Formula	Space group	Case	Theory	Remark	Result
ZrSn2S2Se4	P3m1, trigonal	Pb_Sn defect (next to 3 S and 3 Se), 1 out of 8	PET-OMat-S+D3(BJ) (machine-learned potential)	-	ΔE_sub 1.16 eV
RbMgRhCl6	P312, trigonal	(11-20) face, 12.5 Å slab	DFT (PBEsol)	-	ionisation energy 6.49 eV
CrNi4	I4/m, tetragonal	(101) face, 8.7 Å slab	DFT (r2SCAN)	-	surface energy 3.07 J/m²
In3NPSb	Cm	-	DFT (PBEsol)	-	density of states N(E) averaged over approximately E_F ± 0.4 eV 0.148 states/eV per atom
ordered SrSe0.8Te0.2	I4/m, tetragonal	(001) face, 12.6 Å slab	DFT (r2SCAN)	-	surface energy 0.38 J/m²
V5Pd7	C2/m, monoclinic	B_i^{×} defect, V-rich case, periodic cell with 36 atoms	DFT (PBEsol)	-	formation enthalpy 0.28 eV
MgTi2C	P63/mmc, hexagonal	(11-20) face, 7.7 Å slab	DFT (PBEsol)	-	density of states N(E) averaged over approximately E_F ± 0.2 eV 0.978 states/eV per atom
majindeite (Mg2Mo3O8)	-	Te_Mg defect (4-fold site), 1 out of 4	DFT (PBEsol)	doubtful: this method may have relaxed the cell to another structure than the given one	density of states N(E) averaged over approximately E_F ± 0.4 eV 0.201 states/eV per atom